Calculated properties

HSE06 predicts that Ra$_{2}$MgF$_{6}$ [Fm$\bar{3}$m] has a formation energy per atom of -3.79 eV/atom.